Simulation summary

Within DFT-PBE, Zn4SeTe3 [I-42m, no. 121] is found to have a hole conductivity effective mass (directional harmonic mean) of 0.195 m0. TaVO5 [P21/m, no. 11] (+2.25% shear strain between [010] and [001]) was studied in DFT-PBE, where its hole conductivity effective mass (directional harmonic mean) equals 2.916 m0, its total energy per atom referenced to zero strain equals 0.397 meV per atom and its tangential stress equals 0.504 GPa. GaAl3B2N6 [P3m1, no. 156] was studied in DFT-PBEsol, where its hole conductivity effective mass (directional harmonic mean) equals 0.691 m0. Within DFT-r2SCAN, GeSnO4 [F-43m, no. 216] (remark: doubtful) is found to have a hole conductivity effective mass (directional harmonic mean) of 2.636 m0.